First-principles data

SbVN2Cl2 [R3m]
functional: vdW-DF-C09
net magnetization: 0.0 Bohr magnetons per atom